compound; system; functional; remark; result
underdense amorphous InGaZnO4 of density 5.24 g/cm³; "In atom (neighbours O at 2.06, 2.13, 2.13, 2.17 and 2.21 Å; nearest metal Zn at 2.91 Å; 6.48 Å from the defect) at an O vacancy holding one H (charge 0; as H on metal; the missing O was bonded to 1 In, 1 Ga and 1 Zn; nearest metals Zn at 1.9 Å, In at 2.3 Å, Ga at 3.2 Å, In at 3.7 Å and In at 3.8 Å)"; LAK on r2SCAN geometries; "a learned potential made the glass; it may ionize in a larger cell; this form is never the stable one in HSE06"; "atomic s spin population ρs in the PAW sphere 0.013 electrons; np↑ − np↓ within the atomic PAW sphere 0.001 electrons; local d spin magnetization in the PAW sphere 0.000 electrons"
GaAs:O (F-43m, N_O = 8.1×10²⁰ cm⁻³, 3.7% of As sites); neutral dopants in a periodic supercell, undoped r2SCAN lattice parameters, without SOC; DFT-r2SCAN; "not checked against measurements; its carriers are neither clearly free nor bound; the conduction band edge is ill-defined"; "change in energy on doping of the lowest level arising from the conduction band edge splitting -1.321 eV; spectral weight of the lowest level of the split conduction band edge 29 %; energy of the second-lowest split conduction-band-edge level in the doped crystal relative to the undoped edge 0.246 eV; spectral weight of the second-lowest sublevel of the split CBM 64 %"
OH-terminated amorphous SiO2 (4.1 OH nm⁻²); "C atom (in a molecule with no bond to the surface; bonded to 2 O and C) of intact adsorbed acetic acid, coverage 0.69 × 10¹⁴ cm⁻²"; HSE06 ΔSCF on r2SCAN+rVV10 geometries; "not checked against measurements; one small patch, and a learned potential made the glass; the surface is metastable, as it has a lower form"; C 1s core-level shift with respect to C bound to 2 O and another C in gaseous AcOH 0.09 eV
a-GaZnO (Ga:Zn = 5:1); "Ga atom (bonded to 5 O; 3.43 Å from the defect) at interstitial H (charge +1; as a hydroxyl; nearest metals Ga at 2.5 Å, Zn at 2.6 Å, Ga at 2.8 Å, Ga at 3.4 Å and Zn at 3.5 Å)"; DFT-r2SCAN; "such values missed their lab check; a learned potential made the glass; includes a lasting rearrangement of the glass; the sign means little, as η is near 1"; "NQCC C_Q for Ga-71 -10.6 MHz; η (EFG) 0.97"
Hf0.5Zr0.5O2/SiO2/Si(001); "O atom (bonded to 1 Si at 1.62 Å and 2 Hf at 2.08 to 2.28 Å; 0.5 Å into the amorphous SiO2 from the SiO2/Hf0.5Zr0.5O2 interface nearest the channel's lower face) in a stack"; HSE06 ΔSCF; "atoms' shifts narrowly missed their lab check; one small model of the interface"; O 1s binding energy shift with respect to the average peak position within the amorphous SiO2 on the upper surface of the channel -0.15 eV
gaseous Ta(NMe2)⁻; quartet, anion of: (dimethylamido)tantalum; ωB97X-D3(BJ); -; "q_Hirshfeld(Ta) -0.61 e; partial charge of the N(CH₃)₂ ligand by Hirshfeld partitioning -0.39 e; net Hirshfeld spin population at the Ta site 2.90; Hirshfeld spin density on the NMe2 ligand 0.10"
an isolated pair of neutral O and Ti atoms; lowest electronic state found; scalar-relativistic r2SCAN; -; "highest occupied orbital eigenvalue εH at 0.125 Å -4.58 eV; highest occupied orbital eigenvalue εH at 0.15 Å -4.77 eV; highest occupied orbital eigenvalue εH at 0.2 Å -4.98 eV; highest occupied orbital eigenvalue εH at 0.25 Å -5.11 eV; highest occupied orbital eigenvalue εH at 0.3 Å -4.01 eV; highest occupied orbital eigenvalue εH at 0.35 Å -2.36 eV"
gas-phase dissociation GeMe2I2 → GeMeI2 + CH3; -; CCSD(T)//ωB97X-D3(BJ); not checked against measurements; bond dissociation energy (BDE) at 0 K 3.23 eV